Computed values

Within r2SCAN+rVV10//rev-vdW-DF2, the reaction NH2* → NH* + H* on Ru(0001) precovered with 5.9 NH per nm² (1.02 nm² cell) (remark: the same calculation in rev-vdW-DF2 missed its lab check on clean surfaces' barriers; counts from the reactant's rearranged layer) is found to have a reverse activation barrier from the separately adsorbed products of 1.25 eV and an energy of the transition state less that on the clean surface, both relative to the gas of 0.50 eV.